Crystal	Method	Remark	Result
In0.1875Ga0.8125As0.625P0.375–AlAs0.5625P0.4375 heterointerface (substrate: GaAs(001))	HSE06 + spin-orbit coupling	-	conduction band offset of the second layer with respect to the first layer -0.123 eV; valence band offset of the first layer with respect to the second layer 0.576 eV; calculated bandgap of the first layer 1.461 eV; calculated bandgap of the second layer 1.914 eV
AlP–AlAs0.6875Sb0.3125 heterointerface (substrate: Al0.5Ga0.5As(001))	HSE06 + spin-orbit coupling	-	conduction band offset of the second layer with respect to the first layer 0.412 eV; valence band offset of the first layer with respect to the second layer -0.979 eV; calculated bandgap of the first layer 1.873 eV; calculated bandgap of the second layer 1.306 eV
LaAl0.75In0.25O3–AgTaO3 heterointerface (substrate: LaAl0.75In0.25O3(001))	a dielectric-dependent hybrid + spin-orbit coupling	this method failed a lab check: barrier for electrons	conduction band offset of the second layer with respect to the first layer -2.305 eV
GaAs0.4375Sb0.5625–Al0.5625Ga0.4375As0.4375Sb0.5625 heterointerface (substrate: InP(001))	HSE06 + spin-orbit coupling	-	conduction band offset of the second layer with respect to the first layer 0.511 eV; valence band offset of the first layer with respect to the second layer 0.246 eV; calculated bandgap of the first layer 0.693 eV; calculated bandgap of the second layer 1.449 eV